Simulation summary

monoclinic ZrO2 (space group P21/c); DFT (PBE); min. internuclear distance: 2.060 angstrom
AgAl (space group P2/m, no. 10); DFT (PBE); min. internuclear distance: 2.693 angstrom
Cd2ZnS2Se (space group Cm, no. 8); DFT (LDA); min. internuclear distance: 2.284 angstrom
NbWSi4 (space group C2/m, no. 12); DFT (PBEsol); min. internuclear distance: 2.627 angstrom
In4GaP4As (space group Cm, no. 8); DFT (PBEsol); min. internuclear distance: 2.364 angstrom
InGa4As3Sb2 (space group Cm, no. 8); DFT (PBEsol); min. internuclear distance: 2.467 angstrom
HfZrN2 (space group C2/m); DFT (PBE); min. internuclear distance: 2.247 angstrom
CuAl6 (space group C2/m, no. 12); DFT (PBE); min. internuclear distance: 2.754 angstrom
ordered TiSi1.5Ge0.5 (space group C2, no. 5); DFT (PBE); min. internuclear distance: 2.557 angstrom
InGaAlP3 (space group Cm, no. 8); DFT (PBEsol); min. internuclear distance: 2.353 angstrom
La2ScInO6 (space group P21/c, no. 14); DFT (PBEsol); min. internuclear distance: 2.082 angstrom
ordered Hf0.8Zr0.2C (space group C2/m, no. 12); DFT (PBEsol); min. internuclear distance: 2.299 angstrom
Ni3Al4 (space group C2/m); DFT (PBEsol); min. internuclear distance: 2.376 angstrom
CSi4 (space group C2/m); DFT (PBEsol); min. internuclear distance: 1.575 angstrom
InGa3P2As2 (space group Cm, no. 8); DFT (PBEsol); min. internuclear distance: 2.351 angstrom
Pt2Ni3 (space group C2/m, no. 12); DFT (PBE); min. internuclear distance: 2.568 angstrom
moganite (silica) (space group C2/c, no. 15); DFT (PBEsol); min. internuclear distance: 1.619 angstrom
VGe2Sb (space group R3m, no. 160), (11-20) face, 5.4 Å thick film; DFT (PBEsol) (remark: doubtful); min. internuclear distance: 2.249 angstrom
NaY2ScS4 (space group C2/m, no. 12); DFT (PBE); min. internuclear distance: 2.667 angstrom
Os2P2NCl (space group Pc, no. 7); DFT (LDA); min. internuclear distance: 1.831 angstrom
alpha-sodium metavanadate; DFT (PBEsol); min. internuclear distance: 1.635 angstrom
PtPdGeSi (space group P21/m, no. 11); DFT (PBEsol); min. internuclear distance: 2.414 angstrom
ordered GaAs0.25Sb0.75 (space group Cm, no. 8); DFT (r2SCAN); min. internuclear distance: 2.467 angstrom
ordered Sc0.6In0.4N (space group C2/m, no. 12); DFT (PBEsol); min. internuclear distance: 2.205 angstrom
InGa2Al3As6 (space group Cm, no. 8); DFT (PBEsol); min. internuclear distance: 2.443 angstrom
FePtPd2Ni2 (space group C2, no. 5); DFT (PBEsol); min. internuclear distance: 2.596 angstrom
WMoGe2Si2 (space group C2/m, no. 12); DFT (PBEsol); min. internuclear distance: 2.620 angstrom
NbW2CN2 (space group C2, no. 5); DFT (PBEsol); min. internuclear distance: 2.181 angstrom
AgAlSSe (space group Cc, no. 9); DFT (PBE); min. internuclear distance: 2.285 angstrom
SbPO4 (antimony phosphate) (space group P21/m, no. 11); DFT (PBEsol); min. internuclear distance: 1.527 angstrom
clinopyroxene magnesium metagermanate (space group C2/c, no. 15); DFT (PBE); min. internuclear distance: 1.742 angstrom
Pb2Sn4Se3Te3 (space group P2/m, no. 10); DFT (PBEsol); min. internuclear distance: 2.980 angstrom